Computed values

| crystal | system | theory | remark | result |
|---|---|---|---|---|
| H/Si(110) (H-capped everywhere but the reacting site) | band of the Si-H stretch of SiH3 bonded to Ge (2 modes per cell) at the reacting site after the step SiH4(g) → SiH3* + H* (at two bonded surface atoms (bare Ge and bare Ge)), 1.3 nm² supercell | rev-vdW-DF2 | the product may have lower forms | intensity-weighted harmonic frequency ΣI_iω_i/ΣI_i 2137 cm^-1 |
| low quartz (silica) | Si-site C next to Li at an interstitial site, charge +1, C2 symmetry, local vibrational mode: the 2nd highest of 3, in a phonon gap | RPBE at r2SCAN's lattice | its lab check passed, but had no case like this | harmonic vibrational wavenumber 904 cm^-1 |
| β-silicon nitride | H at an interstitial site, charge -1, Cs symmetry, local vibrational mode: the 2nd highest of 3 | r2SCAN | - | harmonic vibrational wavenumber 1806 cm^-1; harmonic wavenumber with deuterium substituted for the hydrogen atom of the defect 1317 cm^-1 |